cubic rubidium hexafluorotitanate, O substitutional on F (OF), 1 in 24 by HSE06 hybrid DFT (remark: doubtful) → calculated largest energy gap near the Fermi level 2.794 eV